At the MACE-MPA-0 (machine-learned potential) level, Sc6MgCdC2 (Fm-3m) (-1.5% biaxial strain in the (001) plane) shows an energy relative to the unstrained cell of 4.784 meV/atom and a mean in-plane stress, positive in tension of -2.783 GPa.